Crystal  Space group  Method  Result
AgLiCsCl3  #63  r²SCAN+rVV10  hole effective mass along [100] 0.75 m0; hole mass parallel to the c-axis 1.4 m0
C10H8Cl2N2O3S2Sb2  #2  r²SCAN+rVV10  formation energy from the elements -0.23 eV per atom
Ru3Hf3SiP2  #189  DFT-r2SCAN  magnitude of the Ru quadrupole coupling constant 49.8 MHz; frequency of the uppermost Ru NQR line 14.5 MHz; V_zz at the Si nucleus -2.93 ×10²¹ V/m²; (V_xx − V_yy)/V_zz at the Si site 0.00; V_zz at the P nucleus -1.77 ×10²¹ V/m²; (V_xx − V_yy)/V_zz at the P site 0.00
AlNiCoFe  #216  DFT-r2SCAN  real part of the dielectric function at 633 nm -1.8; imaginary dielectric function ε_2(633 nm) 20
CrGaInF6  #5  r²SCAN+U  average electron effective mass 2.70 m0
PtCo2Te4  #227  DFT-r2SCAN  DOS at the Fermi level (SOC included) 0.31 per eV per atom
Fe2AsTe3  #6  DFT-r2SCAN  formation energy from the elements -0.04 eV per atom
PtMgGe  #62  DFT-r2SCAN  Pt–Ge nearest-neighbor distance 2.51 angstrom; Mg–Pt nearest-neighbor distance 2.81 angstrom
ZnNiSc4  #216  DFT-r2SCAN  V_zz at the Ni nucleus 8.07 ×10²¹ V/m²; (V_xx − V_yy)/V_zz at the Ni site 0.00; magnitude of the Ni quadrupole coupling constant 31.6 MHz; frequency of the uppermost Ni NQR line 15.8 MHz; V_zz at the Zn nucleus 0.53 ×10²¹ V/m²; (V_xx − V_yy)/V_zz at the Zn site 0.00
NbTiSc2N4  #10  DFT-r2SCAN  λ_dip (reflectance) 400 nm; reflectivity at the bottom of the spectral dip 16 %
MnHoSi  #62  DFT-r2SCAN  maximum atomic-sphere spin moment excluding 4f moments 3.59 μB; energy of the lowest competing magnetic order relative to the lowest altermagnetic order -29 meV per magnetic atom
Sr3Ga2Ge4  C2/m  DFT-r2SCAN  Ga 4s orbital occupancy per atom 1.1; barycentre of the filled part of the Ga 4s band referenced to the Fermi energy -6.89 eV; Ga 4p orbital occupancy per atom 2.1; barycentre of the filled part of the Ga 4p band referenced to the Fermi energy -4.00 eV; Ge 4s orbital occupancy per atom 1.5; barycentre of the filled part of the Ge 4s band referenced to the Fermi energy -8.46 eV
Ti10Si3Sb3  P-62m  DFT-r2SCAN  ε_2 at 0.5 eV excluding the intraband (Drude) term 63; ε_2 at 0.75 eV excluding the intraband (Drude) term 39; ε_2 at 1 eV excluding the intraband (Drude) term 32; ε_2 at 1.25 eV excluding the intraband (Drude) term 32; ε_2 at 1.5 eV excluding the intraband (Drude) term 30; ε_2 at 2 eV excluding the intraband (Drude) term 22
NbVPd  P-1  DFT-r2SCAN  real part of the dielectric function at 633 nm -3.5; imaginary dielectric function ε_2(633 nm) 31
L21 AlZrCu2  -  DFT-r2SCAN  bulk modulus B_0 141 GPa
AlPtPd  #194  DFT-r2SCAN  theoretical band gap in the presence of spin-orbit coupling 0.00 eV
ZnPt3Ni4  #5  DFT-r2SCAN  total magnetic moment per atom 0.45 μB per atom
Al4Au3MgBa2  #115  DFT-r2SCAN  hyperbolic bandwidth 0.00 eV; average interband dielectric loss factor ε″ over the 800–2500 nm band 31
U3ScSb5  P63/mcm  r²SCAN+rVV10  Sc–Sb nearest-neighbor distance 2.93 angstrom; nearest-neighbour spacing d(Sb–Sb) 3.12 angstrom; U–Sb nearest-neighbor distance 3.18 angstrom
Zn8Cu4Sr  #139  DFT-r2SCAN  ω_p 5.35 eV; rms Fermi velocity ⟨v_F²⟩^(1/2) 6.50 ×10⁵ m/s; resistivity–mean free path product (ρλ) 12.4 ×10⁻¹⁶ Ω m²; ħω_p,min 5.24 eV; ω_p,max 5.56 eV; ρλ product along the best axis 10.9 ×10⁻¹⁶ Ω m²
Sr2RhCu3Ga4  P-4m2  DFT-r2SCAN  Cu–Ga nearest-neighbor distance 2.47 angstrom; Rh–Ga nearest-neighbor distance 2.47 angstrom; Sr–Cu nearest-neighbor distance 3.24 angstrom
KScSe2O8  #12  DFT-r2SCAN  V_zz at the K nucleus -1.68 ×10²¹ V/m²; (V_xx − V_yy)/V_zz at the K site 0.08; magnitude of the K quadrupole coupling constant 2.45 MHz; frequency of the uppermost K NQR line 1.23 MHz; V_zz at the Sc nucleus -1.30 ×10²¹ V/m²; (V_xx − V_yy)/V_zz at the Sc site 0.63
Rb2CaMgBr6  Fm-3m  r²SCAN+rVV10  n-type DOS effective mass 0.32 m0; N_c at 300 K 4.6e+18 cm⁻³; E_CB2 − E_CB1 0.63 eV; m_h* 1.6 m0; density of states effective mass of holes 6.4 m0; hole effective density of states (Nv) at 300 K 4.1e+20 cm⁻³
iridium  #166  DFT-r2SCAN  average Bader volume of Ir 14.2 Å³